Relaxed structures from a DFT study of randomly placed Nb atoms on Al sites in CuAl2 (I4/mcm); 2.9 per 100 lattice sites, or 4% of the Al sites

They can include metastable forms, forms that only their symmetry keeps from distorting, and reference structures, such as a clean host or a free molecule. Many lattices were held, and may come from another functional. Learned potentials proposed many of the starting structures, and made any amorphous part.

A periodic cell (134 Al, 70 Cu and 6 Nb atoms), relaxed in PBEsol with the lattice free:
210
Lattice="-11.9798 -5.9756 4.7796 -6.0288 12.0048 -4.8104 -3.0167 -9.0278 -12.0828" pbc="T T T"
Cu -9.059 2.93 -15.667
Al -8.18 -1.089 -14.488
Al -10.122 0.839 -14.449
Al -7.483 1.541 -14.411
Cu -8.907 -3.079 -13.237
Cu -12.107 0.006 -13.224
Cu -9.131 2.991 -13.231
Al -10.962 -4.079 -12.267
Al -14.104 -5.111 -12.111
Al -8.086 -5.127 -12.08
Al -17.092 -3.969 -12.099
Al -5.007 -4.015 -12.082
Al -12.896 -2.14 -12.097
Al -18.982 -2.009 -12.129
Al -10.077 -1.104 -12.083
Al -14.157 0.873 -12.057
Al -3.94 -7.008 -12.04
Al -6.964 -2.113 -11.995
Al -11.172 2.031 -12.028
Al -7.042 3.985 -12.048
Al -16.103 -1.093 -11.935
Al -8.245 0.843 -11.881
Cu -9.027 -9.008 -10.915
Cu -18.061 -6.052 -10.893
Cu -12.049 -6.007 -10.923
Cu -6.045 -6.039 -10.902
Cu -15.009 -3.06 -10.899
Cu -9.084 3.061 -10.856
Cu -8.985 -3.06 -10.798
Cu -12.083 -0.044 -10.827
Cu -6.063 -0.01 -10.834
Al -9.898 -11.073 -9.698
Al -7.003 -9.988 -9.657
Al -12.885 -9.883 -9.722
Al -17.054 -8.071 -9.681
Al -5.077 -8.062 -9.667
Al -8.116 -6.952 -9.684
Al -14.077 -6.935 -9.697
Al -16.024 -5.063 -9.676
Al -10.021 -5.05 -9.686
Al -12.999 -3.967 -9.715
Al -6.861 -3.934 -9.674
Nb -17.624 -2.528 -9.704
Al -14.15 -0.994 -9.69
Al -16.04 0.929 -9.698
Al -13.028 2.014 -9.662
Al -7.03 2.078 -9.657
Al -10.969 -7.921 -9.579
Al -3.974 -4.986 -9.62
Al -11.084 -2.047 -9.642
Al -5.014 -2.04 -9.62
Al -8.12 -0.934 -9.631
Al -10.05 0.984 -9.633
Al -11.112 3.947 -9.636
Al -8.088 5.129 -9.634
Cu -11.955 -11.947 -8.511
Cu -14.974 -8.988 -8.517
Cu -9.006 -9.029 -8.483
Cu -6.019 -6.053 -8.496
Cu -12.072 -5.945 -8.489
Cu -15.078 -3.031 -8.5
Cu -18.15 0.046 -8.517
Cu -15.05 2.98 -8.472
Cu -5.989 5.989 -8.481
Cu -18.082 -6.067 -8.445
Cu -9.055 -2.964 -8.445
Cu -12.095 0.002 -8.443
Cu -6.061 0.049 -8.447
Cu -9.052 3.048 -8.448
Al -16.163 -1.059 -7.473
Al -7.944 7.083 -7.384
Al -14.04 -11.021 -7.304
Al -11.034 -9.925 -7.275
Al -12.899 -7.986 -7.293
Al -7.012 -8.047 -7.281
Al -15.999 -6.967 -7.285
Al -3.964 -6.832 -7.25
Nb -9.646 -6.595 -7.277
Al -14.111 -5.024 -7.274
Al -17.128 -3.934 -7.257
Al -11.104 -3.925 -7.287
Al -13.051 -2.046 -7.289
Al -4.015 -0.971 -7.267
Al -10.018 -0.913 -7.252
Al -14.181 0.893 -7.268
Al -17.079 2.031 -7.315
Al -11.109 2.067 -7.252
Al -5.102 2.08 -7.26
Al -12.986 3.973 -7.288
Al -7.031 4.018 -7.257
Al -9.912 5.143 -7.254
Al -7.74 -4.758 -7.247
Nb -5.057 -3.829 -7.23
Al -7.019 -1.963 -7.237
Al -8.107 1.001 -7.238
Al -6.955 9.94 -7.204
Al -2.023 -4.876 -7.134
Cu -12.041 -11.976 -6.094
Cu -8.998 -9.053 -6.081
Cu -14.965 -8.96 -6.125
Cu -12.049 -5.93 -6.078
Cu -15.06 -2.98 -6.075
Cu -18.042 0.036 -6.094
Cu -12.086 -0.004 -6.054
Cu -15.001 3.008 -6.079
Cu -6.023 5.959 -6.061
Cu -6.001 -6.062 -6.018
Cu -9.063 -2.935 -6.042
Cu -2.875 -2.867 -6.025
Cu -6.05 0.075 -6.041
Cu -9.058 3.063 -6.048
Cu -11.973 6.005 -6.025
Cu -9.029 8.998 -6.022
Al -10.974 -7.943 -4.989
Al -14.113 -12.922 -4.915
Al -12.902 -9.869 -4.929
Al -8.071 -6.978 -4.874
Al -14.026 -6.901 -4.904
Al -15.988 -5.037 -4.881
Al -9.96 -5.028 -4.892
Al -3.916 -4.937 -4.863
Al -13.004 -3.933 -4.867
Al -17.061 -2.007 -4.9
Al -4.985 -2.036 -4.895
Al -14.105 -0.963 -4.856
Al -10.028 0.943 -4.878
Al -3.911 0.884 -4.923
Al -15.972 0.955 -4.9
Al -12.998 2.034 -4.856
Nb -18.501 2.506 -4.854
Al -14.007 5.056 -4.856
Al -6.844 -3.912 -4.833
Al -11.085 -2.031 -4.846
Al -8.066 -0.9 -4.834
Al -7.016 2.077 -4.836
Al -11.091 3.929 -4.841
Al -5.047 3.92 -4.809
Al -9.884 6.918 -4.784
Al -7.061 7.916 -4.804
Al -7.966 4.972 -4.645
Cu -14.885 -8.895 -3.719
Cu -11.99 -5.944 -3.66
Cu -15.021 -3.02 -3.662
Cu -8.957 -2.998 -3.688
Cu -5.981 -0.021 -3.67
Cu -5.973 -5.989 -3.632
Cu -2.963 -2.937 -3.626
Cu -12.057 -0.006 -3.646
Cu -9.082 2.912 -3.65
Cu -15.004 3.008 -3.636
Cu -2.915 2.967 -3.638
Cu -5.904 5.945 -3.626
Cu -12.028 5.99 -3.632
Cu -9.071 9.04 -3.61
Al -9.886 -6.898 -2.575
Al -12.854 -7.992 -2.51
Al -7.991 -5.023 -2.458
Al -11.005 -3.905 -2.48
Al -12.979 -2.055 -2.458
Al -6.937 -2.046 -2.471
Al -15.974 -0.967 -2.476
Al -9.969 -0.948 -2.468
Al -14.038 -5.047 -2.443
Al -4.988 -3.956 -2.408
Al -3.95 -0.984 -2.437
Al -8.042 0.921 -2.447
Al -1.998 0.923 -2.416
Al -14.086 0.955 -2.428
Al -4.757 1.777 -2.424
Al -17.058 2.032 -2.44
Al -11.116 2.028 -2.433
Nb -6.682 3.614 -2.44
Al -12.97 3.969 -2.402
Al -9.996 4.91 -2.438
Al -3.934 4.965 -2.403
Nb -8.135 6.838 -2.406
Al -13.992 7.033 -2.398
Al -11.021 8.004 -2.394
Al -15.885 5.132 -2.329
Cu -11.93 -5.918 -1.272
Cu -8.956 -2.981 -1.27
Cu -15.022 -2.999 -1.248
Cu -5.982 -0.051 -1.228
Cu -12.028 -0.021 -1.243
Cu -9.063 2.908 -1.23
Cu -15.039 3.022 -1.227
Cu -2.922 2.953 -1.195
Cu -12.003 5.988 -1.209
Al -12.913 -3.935 -0.075
Al -15.965 0.95 -0.08
Al -17.162 3.869 -0.125
Al -10.635 -7.624 -0.041
Al -13.929 -6.895 -0.027
Al -9.893 -4.964 -0.047
Al -6.917 -3.96 -0.03
Al -11 -2.011 -0.043
Al -5.016 -2.041 -0.001
Al -2.044 -0.994 0.006
Al -14.054 -0.94 -0.033
Al -8.029 -0.936 -0.042
Al -9.984 0.939 -0.02
Al -3.905 0.887 0.048
Al -13.005 2.033 -0.031
Al -6.996 2.034 -0.038
Cu -11.928 -5.922 1.185
Cu -8.947 -2.967 1.158
Cu -11.996 0.016 1.172
Al -10.973 -3.908 2.401
Al -12.886 -2.031 2.376
Cu -11.964 -5.992 3.588

A periodic cell (134 Al, 70 Cu and 6 Nb atoms), relaxed in PBEsol with the lattice free:
210
Lattice="-2.966 -3.032 -12.0994 -2.9937 -15.024 2.3931 -14.9514 3.0113 2.4553" pbc="T T T"
Cu -5.905 -6.004 -10.945
Cu -8.911 -3.076 -10.891
Cu -2.912 -3.035 -10.878
Al -6.948 -16.072 -9.75
Al -5.07 -14.116 -9.685
Al -7.954 -13.051 -9.696
Al -9.851 -11.092 -9.7
Al -6.868 -9.995 -9.7
Al -4.957 -8.036 -9.705
Al -7.838 -6.985 -9.705
Al -9.865 -5.007 -9.661
Al -3.896 -5.035 -9.686
Al -12.879 -4.03 -9.676
Al -6.886 -4.007 -9.712
Al -10.966 -2.113 -9.665
Al -4.968 -2.092 -9.701
Al -13.895 -0.959 -9.656
Al -10.382 -7.552 -9.64
Cu -8.943 -15.093 -8.49
Cu -11.789 -12.121 -8.481
Cu -5.941 -12.013 -8.519
Cu -14.965 -8.945 -8.494
Cu -17.92 -6.014 -8.475
Cu -5.917 -6.02 -8.493
Cu -14.892 -3.007 -8.451
Cu -8.883 -9.081 -8.427
Cu -11.941 -6.075 -8.446
Cu -8.949 -3.072 -8.445
Cu -2.955 -2.979 -8.438
Al -13.571 -10.698 -7.625
Al -10.957 -16.114 -7.318
Al -5.036 -15.98 -7.314
Al -8.046 -11.227 -7.306
Al -17.002 -9.987 -7.261
Al -10.962 -10.008 -7.253
Al -4.971 -9.96 -7.312
Al -18.859 -8.056 -7.278
Al -15.903 -7.001 -7.257
Al -16.965 -3.958 -7.261
Al -4.985 -4.005 -7.266
Al -18.789 -14.076 -7.231
Al -12.847 -14.123 -7.244
Al -6.952 -14.073 -7.247
Al -9.902 -13.118 -7.193
Nb -15.444 -12.527 -7.181
Al -12.908 -8.048 -7.21
Al -6.893 -8.05 -7.248
Al -3.995 -7.06 -7.154
Al -13.991 -5.066 -7.248
Al -7.935 -5.027 -7.248
Al -11.015 -4.005 -7.247
Al -6.944 -2.161 -7.23
Al -12.882 -2.057 -7.228
Al -9.885 -0.999 -7.225
Al -15.814 -0.91 -7.213
Al -9.831 -6.899 -7.073
Cu -9.026 -15.213 -6.072
Cu -12.045 -12.043 -6.057
Cu -5.885 -11.987 -6.123
Cu -14.941 -9.103 -6.057
Cu -17.89 -6.014 -6.057
Cu -14.863 -15.075 -6.049
Cu -17.95 -11.998 -6.043
Cu -9.011 -9.026 -6.043
Cu -11.972 -6.032 -6.023
Cu -5.99 -6.014 -6.047
Cu -14.954 -2.995 -6.029
Cu -9.014 -3.043 -6.027
Cu -3.005 -2.944 -6.019
Cu -11.953 -0.031 -6.008
Al -16.864 -13.973 -4.981
Al -5.078 -13.991 -4.854
Nb -8.072 -13.029 -4.886
Al -3.879 -11.054 -4.872
Al -18.875 -9.976 -4.851
Nb -5.344 -8.449 -4.882
Al -6.969 -15.929 -4.836
Al -10.972 -14.072 -4.834
Al -14.019 -13.026 -4.777
Al -15.943 -11.089 -4.775
Al -9.979 -11.085 -4.832
Al -7.235 -10.32 -4.848
Al -12.886 -9.98 -4.814
Al -16.943 -8.06 -4.839
Al -11.012 -8.063 -4.805
Al -14.004 -7.016 -4.825
Al -8.016 -6.998 -4.827
Al -15.869 -5.067 -4.83
Al -9.948 -5.078 -4.793
Al -3.982 -5.104 -4.843
Al -12.935 -3.986 -4.823
Al -6.981 -4.014 -4.813
Al -17.034 -2.067 -4.795
Al -11.04 -2.064 -4.804
Al -5.097 -2.14 -4.807
Al -14.01 -0.955 -4.814
Al -8.072 -1.035 -4.822
Al -15.903 0.99 -4.77
Cu -9.028 -15.174 -3.612
Cu -18.006 -12.003 -3.614
Cu -11.991 -12.044 -3.612
Cu -5.901 -11.983 -3.64
Cu -14.942 -9.065 -3.634
Cu -2.928 -9.061 -3.648
Cu -9.008 -9.041 -3.597
Cu -17.88 -6.037 -3.626
Cu -11.992 -6.022 -3.609
Cu -6.026 -6.04 -3.637
Cu -3.011 -3.064 -3.634
Cu -14.974 -3.008 -3.609
Cu -9.026 -3.042 -3.617
Cu -6.082 -0.106 -3.607
Cu -11.976 -0.004 -3.585
Al -4.036 -7.097 -2.566
Al -9.888 -13.083 -2.464
Al -11.081 -9.945 -2.458
Al -5.078 -15.886 -2.382
Al -12.92 -14.083 -2.401
Al -15.965 -13.022 -2.429
Al -3.976 -13.023 -2.376
Al -8.059 -11.185 -2.402
Al -14.035 -11.097 -2.405
Al -16.977 -9.987 -2.389
Al -4.989 -9.962 -2.448
Al -12.943 -8.055 -2.408
Al -6.916 -8.088 -2.43
Al -15.879 -7.025 -2.405
Al -9.983 -6.992 -2.409
Al -14.023 -5.051 -2.399
Al -8.043 -5.09 -2.429
Al -2.103 -5.135 -2.445
Al -17.032 -3.995 -2.409
Al -11.058 -3.99 -2.402
Al -5.034 -4.028 -2.44
Al -6.969 -2.126 -2.404
Al -12.929 -2.048 -2.378
Al -0.972 -2.016 -2.437
Al -15.922 -0.958 -2.399
Al -9.934 -1.005 -2.399
Al -4.069 -1.004 -2.427
Al -13.997 0.938 -2.398
Al -7.04 -13.954 -2.284
Cu -17.968 -11.996 -1.206
Cu -11.937 -12.025 -1.215
Cu -5.979 -11.917 -1.224
Cu -2.969 -9.059 -1.223
Cu -14.915 -9.047 -1.199
Cu -8.973 -8.993 -1.234
Cu -12.001 -6.042 -1.192
Cu -5.979 -6.05 -1.209
Cu -9.006 -3.067 -1.207
Cu -14.971 -3.006 -1.191
Cu -2.987 -3.044 -1.237
Cu -6.069 -0.085 -1.189
Cu -11.929 -0.013 -1.172
Al -6.865 -3.941 -0.146
Al -2.031 -0.884 -0.052
Nb -5.115 -14.184 -0.031
Al -11.041 -14.102 -0.005
Al -13.957 -13.008 0.01
Nb -8.35 -12.759 0.004
Al -15.87 -11.089 -0.017
Al -3.946 -11.117 -0.001
Al -12.901 -9.958 0.036
Al -6.989 -9.992 -0.01
Al -16.98 -8.102 -0.001
Al -5.002 -8.066 -0.016
Al -14.009 -7 0.032
Al -8.015 -6.969 -0.044
Al -2.031 -6.994 -0.037
Al -15.891 -5.068 0.024
Al -9.97 -5.074 -0.042
Al -3.93 -5.072 -0.029
Al -12.94 -3.984 0.016
Al -0.921 -3.946 -0.047
Al -11.009 -2.071 0.035
Al -5.011 -2.063 -0.018
Al -8.048 -1.021 0.024
Al -14.007 -0.931 0.017
Al -9.892 0.969 0.042
Al -10.141 -10.762 0.053
Al -10.903 -7.928 0.191
Cu -17.838 -12.087 1.205
Cu -11.955 -12.019 1.222
Cu -5.993 -11.956 1.191
Cu -14.976 -9.054 1.224
Cu -2.992 -9.026 1.177
Cu -11.994 -6.005 1.238
Cu -5.955 -6.03 1.207
Cu -8.951 -3.066 1.212
Cu -14.97 -2.983 1.209
Cu -11.927 0.005 1.232
Cu -8.95 -8.933 1.26
Al -6.991 -14.018 2.203
Al -9.898 -13.027 2.414
Al -15.766 -12.93 2.435
Al -8.018 -11.106 2.384
Al -17.021 -10.031 2.419
Al -15.917 -6.996 2.431
Nb -9.313 -6.292 2.411
Al -14.038 -5.031 2.427
Al -11.043 -3.928 2.395
Al -12.926 -2.013 2.424
Al -11.014 -9.912 2.503
Al -12.945 -8.041 2.453
Al -13.943 0.97 2.477
Al -13.859 -10.933 2.628
Cu -11.871 -12.03 3.641
Cu -17.831 -12.067 3.654
Cu -15.01 -8.987 3.655

A periodic cell (134 Al, 70 Cu and 6 Nb atoms), relaxed in PBEsol with the lattice free:
210
Lattice="12.0606 -5.9647 0.0063 -3.0355 -9.0006 12.0942 -3.0114 -8.9265 -12.0333" pbc="T T T"
Cu -2.943 -8.858 -10.852
Al 7.086 -14.024 -9.624
Al 4.006 -12.878 -9.618
Al 2.03 -11.011 -9.585
Al -0.994 -9.935 -9.616
Cu 3.132 -14.992 -8.421
Cu 0.039 -11.987 -8.382
Cu 6.063 -11.966 -8.419
Cu 2.995 -8.988 -8.393
Cu -2.928 -8.884 -8.397
Al 7.097 -15.884 -7.251
Al -0.884 -14.057 -7.185
Al 5.156 -14.01 -7.197
Al 2.054 -12.976 -7.213
Al 8.125 -12.846 -7.207
Al -2.097 -11.01 -7.234
Al 3.968 -11.044 -7.196
Al 0.944 -9.928 -7.205
Al 7.022 -9.877 -7.214
Al -0.922 -7.996 -7.209
Cu 3.091 -14.943 -6.009
Cu -0.025 -11.971 -5.998
Cu 6.049 -11.916 -6.022
Cu 2.998 -8.985 -5.994
Cu -2.972 -8.916 -5.988
Cu -0.028 -5.98 -5.998
Cu 6.082 -17.848 -5.948
Al 6.917 -19.94 -4.842
Al 2.079 -16.932 -4.786
Al 8.083 -16.907 -4.754
Al -0.972 -15.89 -4.765
Al 5.111 -15.836 -4.78
Al 0.994 -14.018 -4.802
Al 7.05 -13.938 -4.809
Al -2.049 -12.862 -4.798
Al 4.032 -12.895 -4.804
Al 2.057 -11.013 -4.8
Al 8.085 -10.968 -4.81
Al -0.962 -9.916 -4.811
Al 5.068 -9.891 -4.824
Al 0.958 -8 -4.776
Al 6.987 -7.974 -4.849
Al -2.06 -6.895 -4.754
Al 3.947 -6.915 -4.8
Al -0.971 -3.932 -4.786
Cu 3.073 -14.893 -3.583
Cu -3.045 -14.825 -3.583
Cu 0.029 -11.948 -3.599
Cu 6.048 -11.922 -3.626
Cu -2.984 -8.947 -3.576
Cu 3.013 -8.949 -3.595
Cu 9.021 -8.937 -3.631
Cu -0.016 -5.974 -3.562
Cu 6.05 -17.854 -3.535
Al 4.623 -19.613 -2.418
Al 2.03 -18.771 -2.449
Al -2.107 -16.961 -2.386
Al 3.96 -16.94 -2.407
Al 0.969 -15.883 -2.398
Al -0.961 -13.977 -2.403
Al 5.127 -13.994 -2.352
Al 2.087 -12.894 -2.384
Al -1.999 -11.002 -2.39
Al 3.981 -10.972 -2.416
Al 9.948 -11.03 -2.392
Al 0.981 -9.91 -2.375
Al 6.958 -9.894 -2.427
Al -0.941 -8.011 -2.366
Al 5.065 -7.975 -2.409
Al 11.034 -7.96 -2.428
Al 8.06 -6.915 -2.422
Al 2.087 -6.849 -2.364
Al 0.892 -3.914 -2.368
Nb 6.576 -21.377 -2.324
Al 7.056 -15.863 -2.305
Al -3.974 -12.851 -2.332
Al 8.03 -12.947 -2.297
Al 4.045 -4.896 -2.225
Cu 2.967 -14.971 -1.183
Cu -2.986 -14.906 -1.186
Cu 0.042 -11.981 -1.192
Cu 5.96 -11.902 -1.223
Cu -2.912 -9.024 -1.153
Cu 9 -8.999 -1.242
Cu 3.023 -8.936 -1.202
Cu 6.059 -5.955 -1.209
Cu 2.908 -2.949 -1.153
Cu 2.947 -20.92 -1.135
Cu -0.043 -17.954 -1.129
Cu 6.004 -17.982 -1.132
Cu -0.046 -5.96 -1.137
Al -4.093 -16.852 -0.108
Al -1.014 -15.929 0.046
Al 0.927 -14.044 0.016
Al 3.981 -12.961 -0.004
Al -2.035 -12.891 0.037
Al 7.973 -11.063 -0.015
Al 2.087 -11.013 0.012
Al 5.043 -9.886 0.021
Al 0.982 -8.016 0.019
Al 6.972 -8.028 -0.024
Al 10.084 -7.005 0.046
Al 4.039 -6.901 0.008
Al 8.121 -5.068 -0.032
Al 2.068 -5.048 0.022
Al -1.001 -3.929 0.048
Nb 5.499 -3.448 -0.028
Al 0.894 -2.008 0.013
Al 5.074 -21.846 0.053
Al 7.028 -19.964 0.1
Al 1.36 -19.579 0.125
Al -2.171 -18.844 0.104
Al 2.006 -16.932 0.074
Al 8.075 -16.95 0.07
Al 4.924 -15.989 0.062
Nb 6.87 -14.148 0.061
Al -0.9 -9.946 0.052
Al -2.138 -6.958 0.06
Al 3.972 -18.823 0.185
Cu 0.023 -12.002 1.219
Cu 5.931 -11.927 1.215
Cu 8.97 -9.043 1.155
Cu 3.008 -8.945 1.204
Cu 6.103 -5.969 1.194
Cu 3.004 -2.991 1.218
Cu 3.093 -20.951 1.296
Cu -0.064 -17.951 1.301
Cu 6.043 -17.95 1.285
Cu 2.929 -14.958 1.267
Cu -2.99 -14.93 1.251
Cu -2.93 -8.991 1.3
Cu -0.052 -6.033 1.257
Al 4.113 -4.957 2.262
Al 5.038 -14.027 2.387
Al 8.004 -12.896 2.442
Al -2.019 -11.049 2.449
Al 3.925 -11.019 2.4
Al 1.028 -9.989 2.439
Nb 11.253 -8.147 2.399
Al 5.119 -8.037 2.357
Al 8.178 -6.971 2.358
Al 2.146 -6.9 2.416
Al 5.116 -19.979 2.53
Al -2.091 -17.002 2.463
Al 3.961 -16.987 2.501
Al -5.002 -15.892 2.473
Al 0.941 -15.937 2.509
Al 7.046 -15.848 2.468
Al -0.96 -14.019 2.457
Al -3.963 -12.916 2.473
Al 2.02 -12.928 2.458
Al 9.96 -11.001 2.487
Al 6.983 -9.983 2.451
Al -0.894 -8.096 2.494
Al 1.083 -4.093 2.459
Al 2.101 -18.843 2.621
Cu -0.022 -11.997 3.644
Cu 5.871 -12.034 3.631
Cu 3.083 -8.99 3.611
Cu 9.037 -8.936 3.612
Cu 6.051 -17.871 3.671
Cu -2.987 -14.958 3.677
Cu 3.004 -14.958 3.661
Cu -2.937 -9.017 3.693
Cu 0.09 -6.091 3.66
Nb 8.051 -11.097 4.805
Al 5.09 -9.996 4.847
Al 7.05 -8.122 4.833
Al 4.079 -6.971 4.798
Al -1.041 -3.996 4.778
Al 7.009 -19.944 4.862
Al 2.008 -17.002 4.896
Al 8.089 -16.972 4.884
Al -0.99 -15.938 4.906
Al 5.073 -15.829 4.864
Al 0.912 -14.031 4.855
Al 7.027 -13.939 4.864
Al -2.078 -12.945 4.861
Al 3.841 -12.898 4.85
Al 1.933 -10.96 4.942
Al -0.933 -9.952 4.923
Al 1.003 -8.102 4.873
Al -2.009 -6.952 4.854
Cu 3.085 -8.945 6.03
Cu 0.033 -5.973 6.042
Cu 6.029 -17.905 6.067
Cu 2.943 -14.953 6.058
Cu 9.009 -14.944 6.081
Cu -0.109 -12.049 6.073
Cu 5.864 -12.031 6.089
Al 6.959 -9.92 7.119
Al 3.795 -11.003 7.239
Al 6.957 -15.889 7.275
Al -1.022 -14.058 7.32
Al 4.981 -14.025 7.281
Al 1.89 -12.912 7.29
Al 8.012 -12.802 7.255
Al -2.085 -10.988 7.29
Nb 0.765 -9.751 7.292
Al -1.169 -7.842 7.41
Cu 2.95 -14.948 8.459
Cu 8.919 -14.879 8.472
Cu -0.137 -12.014 8.516
Cu 5.828 -11.95 8.468
Cu 3.019 -8.95 8.489
Al 1.899 -10.999 9.624
Al 6.926 -13.968 9.689
Al 3.856 -12.899 9.666
Al -1.032 -9.886 9.652
Cu 8.983 -14.945 10.844
